Simulation summary

baddeleyite-type HfO₂, Ta–S defect pair (Ta_Hf–S_O), charge 0, spin 1/2, on the O site with 3 Hf at a mean 2.08 Å, about C1 symmetry, nucleus: Hf with 7 O at 2.04 to 2.23 Å, 3.49 Å from the atom with the most spin by PBEsol on HSE06 geometries → Voronoi spin population of the atom 0.010 electrons
3C-SiC (space group F-43m), Si self-interstitial, 3C polytype, charge +3, spin 1/2, about C3v symmetry, nucleus: C with 4 Si at 1.87 to 1.89 Å, 6.45 Å from the atom with the most spin, mean of 6 alike by r²SCAN on HSE06 geometries (remark: the cell is far too small for this state) → Voronoi spin population of the atom 0.003 electrons
diamond cubic Si, Se–Ga defect pair (Se_Si–Ga_Si), charge 0, spin 1/2, about C3v symmetry, nucleus: Ga with 3 Si at 2.38 Å and 1 Se at 2.63 Å, part of the defect, 4.11 Å from the atom with the most spin by PBEsol on HSE06 geometries (remark: probably depends on the cell's size) → Voronoi spin population of the atom 0.025 electrons
monoclinic ZrO₂, vacancy–Ga defect pair (V_O–Ga_Zr), charge 0, spin 1/2, on the O site with 3 Zr at a mean 2.09 Å, about C1 symmetry, nucleus: Zr with 6 O at 2.04 to 2.26 Å, with the most spin by PBEsol on HSE06 geometries (remark: this charge is never the stable one) → Voronoi spin population of the atom 0.262 electrons